Simulation summary

formula  space group  method  atomic volume [Å^3/atom]
Cr4CP3  C2  DFT (PBEsol)  10.7